Simulation summary

At the r2SCAN level, V4Te3Se5 (Pm) shows a density of states within about 0.4 eV of the Fermi level of 0.799 states/eV per atom.
At the GFN1-xTB (tight binding) level, NbMoSe4 (P-3m1, No. 164) (remark: doubtful: it relaxed to a cell whose proportions differ from the given one's by over 8%) shows a density of states within about 0.4 eV of the Fermi level of 0.555 states/eV per atom.
According to MS1, ZrNbMo2Cr4C4 (I4mm, No. 107) (at 2.5 GPa) has a density of states within about 0.4 eV of the Fermi level of 0.587 states/eV per atom.
At the vdW-DF2 level, AuBiCo6In4 (P3m1, No. 156) shows a density of states within about 0.4 eV of the Fermi level of 1.110 states/eV per atom, a spin polarisation near the Fermi level of -51.11 % and a largest spin moment on one atom of 1.657 μB.
According to HSE06, In3S4 (Fd-3m) (+2% biaxial strain in the (001) plane) has a density of states within about 0.4 eV of the Fermi level of 0.294 states/eV per atom.
At the PBEsol level, Mg2Y2Rh4SnSi3 (P1) shows a density of states within about 0.4 eV of the Fermi level of 0.454 states/eV per atom.
According to r2SCAN+SOC, Mg6MnAs2 (P3) has a density of states within about 0.4 eV of the Fermi level of 0.448 states/eV per atom, a largest spin moment on one atom of 4.035 μB and a largest orbital moment on one atom, in size of 0.013 μB.
According to rev-vdW-DF2, ordered PtS0.6Se1.2Te0.2 (P3m1, No. 156) (+1.5% biaxial strain in the (0001) plane) has a density of states within about 0.4 eV of the Fermi level of 0.295 states/eV per atom, an energy relative to the unstrained cell of 4.865 meV/atom and a mean in-plane stress, positive in tension of 2.574 GPa.